First-principles data

Zn2NiFe3O8 [#12]; r2SCAN+U; site magnetic moment (max.) 4.00 μB; saturation magnetic polarisation J_s 0.00 T; energetic preference for ferromagnetism over the lowest-lying alternative ordering -7 meV per magnetic atom
Mn2AlC [P-3m1]; r2SCAN; site magnetic moment (max.) 2.42 μB; saturation magnetic polarisation J_s 0.00 T; magnitude of the spin polarization at the Fermi level 0.00 %; energetic preference for ferromagnetism over the lowest-lying alternative ordering -14.3 meV per magnetic atom
Bi5Se8 [#166]; r2SCAN+rVV10 (remark: the magnetic order is undecided); site magnetic moment (max.) 0.10 μB; saturation magnetic polarisation J_s 0.01 T; magnitude of the spin polarization at the Fermi level 14 %
Ti3Co2 [P4/mmm]; r2SCAN (remark: the magnetic order is undecided); site magnetic moment (max.) 1.40 μB; saturation magnetic polarisation J_s 0.27 T; magnitude of the spin polarization at the Fermi level 48 %; energetic preference for ferromagnetism over the lowest-lying alternative ordering 0.0 meV per magnetic atom
Sr4IrO6 [#167]; r2SCAN (remark: the magnetic order is undecided); site magnetic moment (max.) 0.47 μB; saturation magnetic polarisation J_s 0.07 T; energetic preference for ferromagnetism over the lowest-lying alternative ordering 0.0 meV per magnetic atom
Ir2VAl [#225]; r2SCAN; site magnetic moment (max.) 1.66 μB; saturation magnetic polarisation J_s 0.00 T; magnitude of the spin polarization at the Fermi level 0.00 %; energetic preference for ferromagnetism over the lowest-lying alternative ordering -27 meV per magnetic atom
CuFe3(PO4)4 [#6]; r2SCAN+U+rVV10; site magnetic moment (max.) 3.97 μB; saturation magnetic polarisation J_s 0.13 T; energetic preference for ferromagnetism over the lowest-lying alternative ordering -88 meV per magnetic atom
Cu2VI5 [Cm]; r2SCAN (remark: the magnetic order is undecided); site magnetic moment (max.) 2.66 μB; saturation magnetic polarisation J_s 0.12 T; magnitude of the spin polarization at the Fermi level 28 %; energetic preference for ferromagnetism over the lowest-lying alternative ordering 1 meV per magnetic atom
V3Se3I [#156]; r2SCAN+D4 (remark: the magnetic order is undecided); site magnetic moment (max.) 2.40 μB; saturation magnetic polarisation J_s 0.00 T
Ti6Pb2O [#164]; r2SCAN (remark: the magnetic order is undecided); site magnetic moment (max.) 0.38 μB; saturation magnetic polarisation J_s 0.00 T; magnitude of the spin polarization at the Fermi level 0.00 %; energetic preference for ferromagnetism over the lowest-lying alternative ordering -3 meV per magnetic atom
MnPd3Cd2 [#10]; r2SCAN; site magnetic moment (max.) 4.23 μB; saturation magnetic polarisation J_s 0.00 T; magnitude of the spin polarization at the Fermi level 0.00 %; energetic preference for ferromagnetism over the lowest-lying alternative ordering -74 meV per magnetic atom
YCo3Ni2 [#191]; r2SCAN; site magnetic moment (max.) 1.87 μB; saturation magnetic polarisation J_s 0.82 T; magnitude of the spin polarization at the Fermi level 68 %; energetic preference for ferromagnetism over the lowest-lying alternative ordering 26 meV per magnetic atom
Pt3IrS4 [#65]; r2SCAN; site magnetic moment (max.) 0.43 μB; saturation magnetic polarisation J_s 0.00 T; magnitude of the spin polarization at the Fermi level 0.00 %; energetic preference for ferromagnetism over the lowest-lying alternative ordering -26 meV per magnetic atom
Gd2O2Te [I4/mmm]; r2SCAN+rVV10; site magnetic moment (max.) 6.85 μB; saturation magnetic polarisation J_s 0.00 T; energetic preference for ferromagnetism over the lowest-lying alternative ordering -5.8 meV per magnetic atom
Mn5Ir4B24 [#10]; r2SCAN (remark: the magnetic order is undecided); site magnetic moment (max.) 0.75 μB; saturation magnetic polarisation J_s 0.03 T; magnitude of the spin polarization at the Fermi level 8 %; energetic preference for ferromagnetism over the lowest-lying alternative ordering -9 meV per magnetic atom
TaSeS [#5]; r2SCAN+rVV10; site magnetic moment (max.) 0.33 μB; saturation magnetic polarisation J_s 0.00 T; magnitude of the spin polarization at the Fermi level 0.00 %; energetic preference for ferromagnetism over the lowest-lying alternative ordering -10 meV per magnetic atom
Fe2Pt [#10]; r2SCAN; site magnetic moment (max.) 3.23 μB; saturation magnetic polarisation J_s 1.89 T; magnitude of the spin polarization at the Fermi level 63 %; energetic preference for ferromagnetism over the lowest-lying alternative ordering 32 meV per magnetic atom
Fe2Au [#129]; r2SCAN; site magnetic moment (max.) 3.13 μB; saturation magnetic polarisation J_s 1.62 T; magnitude of the spin polarization at the Fermi level 51 %; energetic preference for ferromagnetism over the lowest-lying alternative ordering 8 meV per magnetic atom
Gd3BiO6 [R-3m]; r2SCAN; site magnetic moment (max.) 6.83 μB; saturation magnetic polarisation J_s 0.00 T; energetic preference for ferromagnetism over the lowest-lying alternative ordering -5 meV per magnetic atom
BiNiF6 [P-1]; r2SCAN; site magnetic moment (max.) 1.17 μB; magnitude of the spin polarization at the Fermi level 0.00 %
K2Ca6As [P-3m1]; r2SCAN+rVV10; site magnetic moment (max.) 0.03 μB; saturation magnetic polarisation J_s 0.01 T; magnitude of the spin polarization at the Fermi level 12 %; energetic preference for ferromagnetism over the lowest-lying alternative ordering 17 meV per magnetic atom
Mn5Fe3As4 [P-42m]; r2SCAN; site magnetic moment (max.) 3.95 μB; saturation magnetic polarisation J_s 0.00 T; magnitude of the spin polarization at the Fermi level 0.00 %; energetic preference for ferromagnetism over the lowest-lying alternative ordering -138 meV per magnetic atom
CrW6Mo7Te28 [#174]; r2SCAN+rVV10; site magnetic moment (max.) 2.41 μB; saturation magnetic polarisation J_s 0.00 T; energetic preference for ferromagnetism over the lowest-lying alternative ordering -5 meV per magnetic atom
MoFeP [#62]; r2SCAN (remark: the magnetic order is undecided); site magnetic moment (max.) 0.44 μB; saturation magnetic polarisation J_s 0.00 T; magnitude of the spin polarization at the Fermi level 0.00 %; energetic preference for ferromagnetism over the lowest-lying alternative ordering -4 meV per magnetic atom
LaBi4Ni2O4 [#139]; r2SCAN+rVV10 (remark: the magnetic order is undecided); site magnetic moment (max.) 0.61 μB; saturation magnetic polarisation J_s 0.10 T; magnitude of the spin polarization at the Fermi level 21 %; energetic preference for ferromagnetism over the lowest-lying alternative ordering 0.0 meV per magnetic atom
NbSbS2 [#166]; r2SCAN+rVV10 (remark: the magnetic order is undecided); site magnetic moment (max.) 0.36 μB; saturation magnetic polarisation J_s 0.09 T; magnitude of the spin polarization at the Fermi level 52 %; energetic preference for ferromagnetism over the lowest-lying alternative ordering 1 meV per magnetic atom
Cu12Co2Te13 [#1]; r2SCAN; site magnetic moment (max.) 1.91 μB; saturation magnetic polarisation J_s 0.00 T; magnitude of the spin polarization at the Fermi level 0.00 %; energetic preference for ferromagnetism over the lowest-lying alternative ordering -18 meV per magnetic atom
GdScS3 [Pnma]; r2SCAN; site magnetic moment (max.) 6.98 μB; saturation magnetic polarisation J_s 0.00 T; energetic preference for ferromagnetism over the lowest-lying alternative ordering -2 meV per magnetic atom
orthorhombic copper germanate; r2SCAN+U; site magnetic moment (max.) 0.73 μB; saturation magnetic polarisation J_s 0.00 T; energetic preference for ferromagnetism over the lowest-lying alternative ordering -15 meV per magnetic atom
Sc3Zr6C8 [#146]; r2SCAN; site magnetic moment (max.) 0.03 μB; saturation magnetic polarisation J_s 0.04 T; magnitude of the spin polarization at the Fermi level 50 %
Ti26Pd27Sn25 [#146]; r2SCAN (remark: the magnetic order is undecided); site magnetic moment (max.) 0.37 μB; saturation magnetic polarisation J_s 0.02 T; energetic preference for ferromagnetism over the lowest-lying alternative ordering 0.0 meV per magnetic atom
La3Pd3O11 [#201]; r2SCAN; site magnetic moment (max.) 0.11 μB; saturation magnetic polarisation J_s 0.06 T; magnitude of the spin polarization at the Fermi level 95 %